Simulation summary

- Fe on Ga's site near the interface of Al2O3 on GaN(0001), 3.4 Å into the GaN from interface 1, the Ga face, (0001), of GaN against Al2O3: r2SCAN (remark: one site in one model) (+1/0) charge transition level above the VBM of GaN 0.00 eV
- wurtzite ZnO (No. 186), substitutional Pd impurity at the Zn site, charge +1, spin 3/2, about C3v symmetry, nucleus: O with 4 Zn at 1.96 to 1.97 Å, 5.0 Å from the atom with the most spin, mean of 3 alike: r2SCAN on HSE06 geometries ¹⁷O C_Q -0.20 MHz, ∫(ρ↑ − ρ↓) dV over the atom's Voronoi cell 0.009 electrons
- nitrided SiO2 on 4H-SiC(11-20), Si atom (bonded to 4 O at 1.60 to 1.64 Å; 5.2 Å from the defect's centre; 3.5 Å into the amorphous SiO2 from the interface) at interstitial H (charge +1; at the interface) in a stack: HSE06 ΔSCF (remark: atoms' shifts narrowly missed their lab check; one small model of the interface; the frozen core made Si's shifts 12% too large in test molecules) Si 2p core-level shift relative to the same atom in the defect-free structure 0.35 eV
- the gas-phase reaction cyclo[CH2CH2CHCHCHCHCHCH] → cyclo[CCCH2CH2CHCHCHCH] + H2: r2SCAN-D4//PBE0-D3(BJ) (remark: not checked against measurements) reaction enthalpy at 298 K 137.5 kJ/mol